Simulation summary

Compound & Symmetry & Case & Theory & Result \\
\hline
Ga$_5$InAl$_2$As$_7$Sb & Pm & [001] axis strained uniaxially by -1% & r2SCAN meta-GGA & volume per atom 24 Å³ per atom \\
AgCo$_3$Al & R3m & - & PBEsol+DMFT & highest long-lived on-site d-electron moment in the paramagnetic (PM) phase 1.361 μ_B; max. d-shell μ$_{inst}$ 1.788 μ_B; ratio of the quasiparticle effective mass to the band mass 3.428 \\
Ni$_7$Ta & C2/m & without spin polarization & r2SCAN meta-GGA & DOS within ~0.4 eV of E$_F$ 1.340 states/eV per atom; energy with respect to the ferromagnetically initialized state 12.63 meV per Ni atom \\
InCd$_2$AgS$_4$ & Cm & - & HSE06 hybrid DFT & calculated E$_{gap}$ 1.3 eV \\
NiMn$_4$C$_2$As & P-6m2 & (11-20) in-plane biaxial strain of -0.8% & mBEEF & net magnetic moment μ 1.2 Bohr magnetons per atom \\
CsPo & Pbam & - & TASK & calculated E$_g$ (direct) 1.608 eV \\
Cd$_4$Se$_3$Te & Cm & (100) in-plane biaxial strain of +1.2% & vdW-DF-cx & electron band mass 0.06 m_0 \\
TiPbGeO$_5$ & C2/c & P = 16 GPa & r2SCAN meta-GGA & length of lattice vector a 6.526 Å; unit-cell parameter b 8.894 Å; unit-cell parameter c 6.964 Å; ρ$_{calc}$ 7.209 g/cc; mean NN distance 1.841 Å; maximum distance from O to its first-shell neighbors 1.980 Å \\
Sc$_2$YAs$_3$ & I4/mmm & - & r2SCAN meta-GGA & volume per atom 22 Å³ per atom \\
Cd3Zn5Se4Te4 & R3m & -1.5% uniaxial strain along [0001] & r2SCAN meta-GGA & volume per atom 28 Å³ per atom \\
Cd6LaSc & P4/mmm & +1.6% biaxial strain in the (001) plane & r2SCAN meta-GGA & length of lattice vector a 5.104 Å; unit-cell parameter c 7.121 Å; ρ$_{calc}$ 7.684 g/cc; mean NN distance 3.069 Å; shortest La–neighbor distance in the first coordination shell 3.204 Å; maximum distance from La to its first-shell neighbors 3.609 Å \\
Ir$_2$PdTa$_3$ & P4/mmm & - & optB88-vdW & calculated E$_{gap}$ 0.0 eV \\